Crystal & Case & Functional & Remark & Gain in potential energy (at 35.3 fs) [eV] & Gain in potential energy (at 47.2 fs) [eV] & Gain in potential energy (at 154.3 fs) [eV] & Gain in potential energy (at 260.7 fs) [eV] & Gain in potential energy (at 300.9 fs) [eV] & Gain in potential energy (at 357 fs) [eV] \\
\hline
partially Br-substituted H–Si(111), one H per top Si atom before 5.2 H→Br exchanges per nm² & one impact of a neutral 25 eV Ar atom, incident along the surface normal, aim point 0.1 Å from the topmost Si, trajectory 0.11 Å from H (1.5 Å above the top) and 0.10 Å from a top Si, T = 0 K, depth measured down from the topmost host atom (negative above) & r2SCAN molecular dynamics & one trajectory, not a mean & 10.21 & 11.89 & 17.46 & 12.48 & 11.44 & 9.45 \\